When a stack of MoSe2, WSe2 and MoSe2 (bottom to top) in AbA BaB AbA stacking (sites lettered from the bottom, anions in capitals, strained to a common lattice) is calculated with HSE06-D3(BJ) on r²SCAN+rVV10 geometries (remark: not checked against measurements), the out-of-plane potential difference (top minus bottom, in vacuum) is 0.0 mV and the out-of-plane 2D polarization (positive upward) is 0.000 pC/m. We ran HSE06-D3(BJ)//r²SCAN+rVV10 with a CCSD(T) cluster correction on the reaction Br* + H* → HBr(g) (recombinative desorption) at two neighbouring rebonded atoms at a step's foot (Si-Br and Ge-H) on stepped Si(001)-(2×1) with rebonded SB steps, Cl-terminated except at the reaction site (surface supercell of 4.73 nm²) (remark: r2SCAN+rVV10 missed its lab check on barriers; the saddle may be that of another motion) and found that its ΔE‡ is 2.45 eV and its reverse reaction barrier relative to the adsorbed product state is 0.07 eV. We ran scalar-relativistic MP2 on the Zn + Ba system (two neutral atoms in free space) (zero of energy at infinitely separated atoms, lowest electronic state obtained) (remark: not checked against measurements) and found that its pair interaction energy at an interatomic distance of 2.8 Å is 0.915 eV, its pair interaction energy at an interatomic distance of 3 Å is 0.674 eV and its pair interaction energy at an interatomic distance of 3.25 Å is 0.431 eV. When a polar o-phase (Pca21) ZrO2 (100) film with 6 layers of metal ions and vacuum on both sides (P ∥ c, 1 NH3(ads) per face, 26 Å² cell) is calculated with r²SCAN+rVV10 (remark: not checked against measurements), the σ_surf along the 5.06 Å cell vector (tension-positive convention) is -1.38 N/m, the tension-positive surface stress at right angles to the cell's 5.06 Å side is -1.12 N/m and the magnitude of the shear component of the surface stress along the 5.06 Å axis is 1.60 N/m.